Calculated properties

| crystal | space group | system | theory | remark | result |
|---|---|---|---|---|---|
| NiCo2Fe | No. 123 | - | PET-OMat-S (machine-learned potential) | - | B_0 174 GPa |
| InHgTeI | No. 156 | (0001) in-plane biaxial strain of +0.8% | HSE06+D3 | - | conduction-band effective mass 0.14 m_e |
| Sc6AlN7 | I4/mmm | at 6 GPa | r2SCAN | - | volume 10.8 Å³/atom |
| Ti10B5CSi4 | Pm | -0.5% uniaxial strain along [100] | PBEsol | - | density of electronic states g(E) within roughly 0.4 eV on either side of the Fermi level 0.489 states/eV per atom; strain-induced change in total energy 0.168 meV atom⁻¹; longitudinal stress in uniaxial tension (+) or compression (−) -0.720 GPa |
| cubic perovskite NbSrO3 | No. 221 | under an applied pressure of 5 GPa | HSE06 | - | density of electronic states g(E) within roughly 0.2 eV on either side of the Fermi level 0.165 states/eV per atom |
| NpPt2Ge2 | I4/mmm | - | r2SCAN | not the ground state; doubtful: it relaxed to a cell whose proportions differ from the given one's by over 8% | lowest zone-center optical phonon frequency (negative if imaginary) -49.35 cm-1 |
| SnCuNa2Cl6 | No. 146 | - | MACE-MPA-0 (machine-learned potential) | - | volume 25.1 Å³/atom |
| C18H12Br4 | No. 2 | - | DSH | doubtful: the k-mesh, or the interpolation on it, may be too coarse | calculated E_g^dir 2.433 eV |
| GaAsS4 | No. 82 | - | r2SCAN | - | C33 44.02 GPa; C44 26.26 GPa; VRH Poisson's ratio 0.229; polycrystalline P-wave velocity 3.727 km/s; polycrystalline transverse sound velocity 2.210 km/s; elastic-constant Debye temperature T_D 252.1 K |
| ScAgSe2 | C2/m | - | optB86b-vdW | doubtful: it includes the strain energy of another functional's geometry | enthalpy of formation -1.08 eV atom⁻¹ |
| Mo3W2Nb4 | No. 164 | +1% equibiaxial strain in (0001), other strain components zero | PET-OMat-S (machine-learned potential) | - | strain-induced change in total energy 4.977 meV atom⁻¹; half-trace of the in-plane stress tensor (compression negative) 4.615 GPa |
| C8H28F6N2O4V2 | No. 2 | under an applied pressure of 2 GPa | rVV10 | - | net magnetization 0.04 Bohr magnetons per atom |